Simulation summary

Q: What does GGA-PBEsol give for monoclinic Sn3Ge2Si7 [Cm, #8]?
A: The volume is 23.5 Å³ per atom.